formula & symmetry & method & average volume per atom [Å^3/atom] \\
\hline
Fe6SnGeC2 & P4/mmm & PET-OMat-S (machine-learned potential) & 10.8 \\